{"formula": "MoN4VZr2", "sg": "P4mm", "xc": "MACE-MPA-0 (machine-learned potential)", "E_f [eV atom⁻¹]": -1.2}